Calculated properties

CoNiCuAl2 (P3m1, trigonal) / HSE06 / calculated band gap: 0.00 eV
LuSi (P21/m, monoclinic) / PBEsol / calculated band gap: 0.00 eV [experiment: LuSi (Cmcm): band gap 0 eV (metallic, no gap)]
WSnS3Se (110) surface (Imm2, orthorhombic), thickness t = 15.3 Å / r2SCAN+SOC / calculated band gap: 0.00 eV
Zr2N2O (101) surface (I4/mmm, tetragonal), thickness t = 11.3 Å / HSE06 / calculated band gap: 3.10 eV